Li2Fe(CO3)2 in P21/c | hybrid DFT (HSE06) | net magnetic moment μ: 0.00 μ_B/atom